Computed values

At the DFT-HSE06 level, a lead atom occupying an aluminum lattice site in Ti<sub>5</sub>NbAl<sub>2</sub>C<sub>4</sub> (P-3m1) (16.7% Pb) shows a DOS within ~0.4 eV of E<sub>F</sub> of 0.251 states/eV per atom.

At the r²SCAN+rVV10 level, the neutral molybdenum vacancy (site 3 of 3) in Mo<sub>3</sub>VSe<sub>8</sub> (Pmm2) (24-atom cell) shows a DOS within ~0.4 eV of E<sub>F</sub> of 0.621 states/eV per atom.